First-principles data

| compound | symmetry | theory | height above the mixture of other formulas by a learned potential [meV per atom] | pressure by a learned potential at DFT's cell [GPa] |
|---|---|---|---|---|
| rhombohedral Ba3Mn2O8 (barium manganate(V)) | R-3m | the learned potential PET-OMATPES (at r2SCAN+U's structures) | -58 | 0.3 |
| Cr2P2O7 | C2/m | the learned potential PET-OMATPES (at r2SCAN+U's structures) | 68 | -1.6 |